Computed values

| compound | space group | system | functional | median heat-carrier MFP [nm] | median heat-carrier speed [km s⁻¹] | median heat-carrier lifetime [ps] |
|---|---|---|---|---|---|---|
| CuAu-ordered Ga0.5Al0.5As | No. 115 | evaluated at temperature T = 600 K | r2SCAN | 110 | 2.7 | 35 |
| SrZn2P2 | No. 164 | evaluated at temperature T = 300 K | r2SCAN | 52 | 2.7 | 19 |
| InSeS | P21/c | at 300 K | r2SCAN+rVV10 | 32 | 1.7 | 17 |
| TaMnCoGa | No. 216 | evaluated at temperature T = 300 K | r2SCAN | 55 | 2.9 | 15 |
| CoSO4 | No. 63 | evaluated at temperature T = 300 K | r2SCAN+U | 17 | 3.1 | 5.0 |
| kermesite (Sb2OS2) | - | evaluated at temperature T = 300 K | r2SCAN+rVV10 | 22 | 1.9 | 11 |
| CuSi2P3 | No. 44 | evaluated at temperature T = 300 K | r2SCAN | 340 | 3.9 | 73 |
| Ba3YInS6 | No. 167 | evaluated at temperature T = 600 K | r2SCAN+rVV10 | 16 | 2.4 | 5.5 |